Calculated properties

Task: estimate the DFT (r2SCAN) result for Zr3Ni2IrAl3 in P-62m.
Answer: shear modulus G 55.5 GPa, modulus of elasticity in tension 149 GPa, Poisson's ratio ν 0.34, D_calc 7.43 g/cm^3, bulk modulus B 154 GPa and universal anisotropy factor AU 2.4